Calculated properties

DFT (r2SCAN) run on tetragonal ZrAl2Si (zirconium aluminum silicide) (I4/mmm) finished: mean Bader basin volume (Zr) = 15.0 Å³, mean Bader basin volume (Al) = 15.2 Å³, mean Bader basin volume (Si) = 21.1 Å³
r2SCAN+U+rVV10 run on trigonal Rb3PbMn2Br9 (rubidium lead manganese bromide) (P-3m1) finished: electron density of states mass = 0.38 m_e, effective density of conduction states at 300 K = 5.9e+18 per cm³, distance to the next conduction band of its spin = 0.62 eV, hole mass = 1.5 m_e, hole density of states mass = 2.4 m_e, effective density of valence states at 300 K = 9.2e+19 per cm³
r2SCAN+rVV10 run on rhombohedral BaRh2Sb (barium rhodium antimonide) (R-3m) finished: mean Bader basin volume (Ba) = 27.6 Å³, mean Bader basin volume (Rh) = 22.1 Å³, mean Bader basin volume (Sb) = 25.3 Å³
DFT (r2SCAN) run on monoclinic Fe3Si4 (iron silicide) (C2/m) finished: elastic constant (C11) = 284 GPa, elastic constant (C12) = 93.3 GPa, elastic constant (C13) = 70.6 GPa, elastic constant (C22) = 196 GPa, elastic constant (C23) = 123 GPa, elastic constant (C33) = 246 GPa
DFT (r2SCAN) run on hexagonal Ag8Cr3O12I2 (P63/m) finished: electron density of states mass = 8.1 m_e, effective density of conduction states at 300 K = 5.8e+20 per cm³, distance to the next conduction band = 0.00 eV, hole mass = 2.3 m_e, hole density of states mass = 3.7 m_e, effective density of valence states at 300 K = 1.8e+20 per cm³
DFT (r2SCAN) run on Hf4ZnC2Sb (P-6m2) finished: permittivity at 633 nm (ε1) = -8.9, permittivity at 633 nm (ε2) = 19
DFT (r2SCAN) run on LiGdCr2O8 (I-4m2) finished: mean electron mass = 1.20 electron masses
DFT (r2SCAN) run on tetragonal Cu6TiTaS8 (copper titanium tantalum sulfide) (P-4m2) finished: field gradient Vzz (Ti) = -0.04 ×10²¹ V/m², field gradient's asymmetry (Ti) = 0.00, quadrupole coupling size (Ti) = 0.250 MHz, highest NQR line (Ti) = 0.054 MHz, field gradient Vzz (Ta) = 0.24 ×10²¹ V/m², field gradient's asymmetry (Ta) = 0.00
DFT (r2SCAN) run on Ra3CdNb2O9 (P-3m1) finished: energy above hull = 0.0 meV/atom, cohesive energy = 5.83 eV/atom, density = 8.23 g/cm³, formation energy with spin-orbit coupling = -2.897 eV/atom
DFT (r2SCAN) run on monoclinic Sc2W4Ge3C3 (C2/c) finished: volume = 14 Å³ per atom
DFT (r2SCAN) run on orthorhombic Y-Pt compound YPt5 (Cmmm) finished: colour CIELAB (L*) = 80, colour CIELAB (a*) = 1, colour CIELAB (b*) = -1, colour CIELAB (C*) = 1
r2SCAN+rVV10 run on orthorhombic CsSmGeSe4 (P212121) finished: bulk over shear modulus = 1.99, longitudinal sound speed = 2.75 km/s, transverse sound speed = 1.51 km/s, mean sound speed = 1.68 km/s, Debye temperature = 159 K, minimum lattice thermal conductivity = 0.33 W/(m K)
DFT (r2SCAN) run on monoclinic KCu2F5 (potassium copper fluoride) (C2/c) finished: hole mass (at 16° from c) = 13 m_e, hole mass (along b) = 17 m_e, hole mass (at 16° from the normal to the bc plane) = 30 m_e
DFT (r2SCAN) run on trigonal Gd2O2Se (gadolinium oxyselenide) (P-3m1) finished: mean Bader basin volume (Gd) = 15.5 Å³, mean Bader basin volume (O) = 14.5 Å³, mean Bader basin volume (Se) = 30.2 Å³
DFT (r2SCAN) run on hexagonal Er-Ga compound ErGa2 (P6/mmm) finished: reflectance (450 nm) = 43 %, reflectance (550 nm) = 48 %, reflectance (633 nm) = 53 %, reflectance (650 nm) = 54 %
r2SCAN+U run on triclinic FeP4O11 (iron(II) ultraphosphate) (P-1) finished: energy above hull = 0.0 meV/atom, density = 2.90 g/cm³
hybrid DFT (HSE06) run on RbCu2SnCl8 (P-1) finished: sizes of the largest moments within atomic spheres (Cu) = 0.36 μB
r2SCAN+rVV10 run on monoclinic Ca-Rh-Bi compound Ca2RhBi2 (C2/m) finished: elastic constant (C11) = 93.7 GPa, elastic constant (C12) = 37.3 GPa, elastic constant (C13) = 29.0 GPa, elastic constant (C22) = 89.9 GPa, elastic constant (C23) = 44.5 GPa, elastic constant (C33) = 71.6 GPa
DFT (r2SCAN) run on rhombohedral Y-Mg-Zn-Al compound Y4MgZn2Al (R-3m) finished: mean Bader charge (Y) = 1.35 e, mean Bader charge (Mg) = 0.08 e, mean Bader charge (Zn) = -1.81 e, mean Bader charge (Al) = -1.87 e
DFT (r2SCAN) run on Y8Ge5Bi (I-4) finished: net spin moment (with spin-orbit coupling) = 0.84 μB per formula unit
DFT (r2SCAN) run on monoclinic Sr2BiPuO6 (strontium bismuth plutonium oxide) (C2/m) finished: energy above hull = 59 meV/atom, cohesive energy = 5.30 eV/atom, density = 7.56 g/cm³, formation energy with spin-orbit coupling = -2.667 eV/atom
DFT (r2SCAN) run on ScZr5 (Amm2) finished: interband ε2 (0.5 eV) = 61, interband ε2 (0.75 eV) = 61, interband ε2 (1 eV) = 45, interband ε2 (1.25 eV) = 35, interband ε2 (1.5 eV) = 32, interband ε2 (2 eV) = 28
r2SCAN+U run on MnGa2O4 (Fd-3m) finished: bulk modulus = 185 GPa
DFT (r2SCAN) run on ZrTiNb2 (P4mm) finished: energy of formation = 0.1 eV per atom